r²SCAN gives tetragonal Li₅TaSi₂O₉ [P4mm, No. 99] a crystallographic density Dx of 3.81 g/cm3, an energy above the convex hull of competing phases of 105 meV per atom and an atomization energy per atom of 5.68 eV/atom.
r2SCAN+rVV10 predicts that monoclinic HfGeTe₂Se [P2₁/m, No. 11] (gap: G0W0, wavelength: 1064, thickness: 500) has a calculated Kane energy parameter of the lowest vertical band-to-band transition of 0.10 eV.
r2SCAN+rVV10 gives orthorhombic NaBN [Pma2, No. 28] a calculated band gap of 0.00 eV.
r²SCAN gives LuGaF6 [R-3] a calculated band gap of 6.74 eV.
r2SCAN+U gives rhombohedral MnPtI₆ [R3̄, No. 148] a net magnetization of 0.00 μB/atom.
r²SCAN gives tetragonal ReSiP [I4mm, No. 107] a net magnetization of 0.00 μB/atom.
HSE06 predicts that NbMoO5Cl [Cm] has a calculated band gap of 3.23 eV.
r²SCAN predicts that cubic Ca₄Rh₃H₁₂ [Im3̄m, No. 229] has a crystallographic density Dx of 4.18 g/cm3, an energy above the convex hull of competing phases of -22 meV per atom, an atomization energy per atom of 3.45 eV/atom and a density of states at the Fermi level of 0.13 per eV per atom.
r2SCAN+rVV10, for the best-conducting or the mean polarisation predicts that InTa2S4 [R-3m] (wavelength: 633, thickness: 10) has a first plasmon energy Ep (best-conducting or mean polarisation) of 20.87 eV.
r2SCAN+rVV10 predicts that rhombohedral CsAu₂Tl [R3̄m, No. 166] has an E_f of -0.13 eV/atom.
r²SCAN gives B1 lanthanum monotelluride an electron-phonon resistivity at 300 K of 29.5 μΩ cm. When LaTe (Fm-3m) is measured, the resistivity is 50 μΩ cm (NaCl type).
r2SCAN+rVV10 predicts that Nb₂CAs MAX phase [P6₃/mmc, No. 194] has a highest ⁹³Nb NQR frequency of 1.81 MHz.